formula  space group  system  theory  remark  result
bare NiAl(110)  -  intact adsorbed BuSH, coverage 1.08 per nm²  r²SCAN on r²SCAN+rVV10 geometries  -  adsorbate-modified work function 3.82 eV
adsorption structure of NH2 on bare, non-hydroxylated α-MoO3(010)  -  coverage 0.77 per nm², intact  HSE06-D3//r²SCAN+rVV10  not checked against measurements  Ead (negative values indicate attraction to the surface) -1.05 eV
Si(100)(2×1) with two H atoms per dimer (one on each Si)  -  etch step F2(g) → F (on a further Si) + F (on the site's own Si), with the surface's Si-Si (the named bond) parted (the first reaction of F2 near the Si-Si back bond of (*O)(*Si)(*SiH)SiH; O inserted in one of its back bonds), 1.18 nm² cell  r²SCAN+rVV10  not checked against measurements  product energy relative to the separated reactants -6.18 eV
As-site-doped InAs (F-43m) with 6.6×10²⁰ Se atoms per cm³ (3.7% of that sublattice)  -  periodic array of neutral dopants, at the undoped r2SCAN+rVV10 lattice, no spin-orbit coupling  TASK on r²SCAN geometries  the same calculation in HSE06 missed its lab check; the sampled k-points may miss some valleys  optical gap widening in a charged cell of the undoped host with as many extra electrons and a uniform positive background 1.383 eV; m*_opt (undoped host + jellium, same electron concentration) 0.263 m₀; bare plasma energy of the jellium-doped host at the same electron density 1.86 eV
LiPt7  Fm-3m  r2SCAN structure  PBEsol  -  G/A (ballistic) across (001) 1.42 ×10¹⁵ S/m²; G/A (ballistic) across (110) 1.42 ×10¹⁵ S/m²; G/A (ballistic) across (111) 1.34 ×10¹⁵ S/m²
cubic BP  -  Cu interstitial defect (Cu_{i}), with the pure elements as reservoirs  HSE06  a lower state may be missing; not checked against measurements  defect formation enthalpy with the Fermi energy at midgap 3.98 eV; lowest-formation-energy charge state at midgap 1 e; defect formation energy ΔHD,q (q = +1, EF = EV) 3.00 eV
intralayer interstitial O in free-standing monolayer MoS2 (2H phase)  -  -  r²SCAN+rVV10  -  q at EF = E_VBM + Eg/2 0.00 e
W  Pm-3n  H diffusing interstitially, no tunneling, under 1 bar of H2, as if the solution stayed dilute and no compound formed  r²SCAN+rVV10 + harmonic transition-state theory on rescaled r²SCAN geometries and vibrations  the same calculation in r2SCAN missed its lab check on activation energies  base-10 logarithm of the permeability in atoms per meter per second at 100 °C 7.6; base-10 logarithm of the permeability in atoms per meter per second at 400 °C 12.7; base-10 logarithm of the permeability in atoms per meter per second at 800 °C 15.1
AlN (wurtzite), B content 16.7% of cation sites  -  (0001) film at +2% biaxial strain, one quasi-random Al40B8N48 cell  HSE06 on r²SCAN+rVV10 geometries  this method missed its lab check  calculated band gap Eg (counting any defect levels) 5.42 eV
gaseous Mo(SiH3)F5⁺  -  doublet, rearranged, cation of: pentafluoro(silyl)molybdenum  ωB97X-D3(BJ)  -  q_Hirshfeld(Mo) 1.20 e; minimum Hirshfeld atomic charge q(F) -0.14 e; most positive F net atomic charge by Hirshfeld partitioning -0.11 e; Hirshfeld spin on Mo 0.79; minimum Hirshfeld atomic spin population ρs(F) 0.01; max. Hirshfeld spin on any one F atom 0.09
bare Co(0001) versus amorphous HfO2 with 6.7 OH per nm²  -  initial uptake of MoO2Cl2 after the inhibitor acetylacetone (enol) (100 Pa; a layer with a one-molecule gap in each cell wherever it stays), precursor at 10 Pa  transition-state theory on r²SCAN+rVV10 (no better than guessing on published processes)  this method missed its lab check on sticking probabilities; first steps on ideal surfaces, not a film's selectivity; one patch of a glass that a learned potential made; this approach missed its lab check on selectivity; uptake on Co(0001) may be too high; uptake on HfO2 is rough  log10 of the ratio of the uptake rate on Co(0001) to that on HfO2 at 250 °C 0.0; log10 of the ratio of the uptake rate on Co(0001) to that on HfO2 at 400 °C 0.1
w-AlN with 12.5% Zr and 4.17% compensating vacancies on the cation sublattice  -  stress-free, one quasi-random Al40Zr6N48 cell  PBEsol  -  longitudinal sound velocity v33^D 8.95 km/s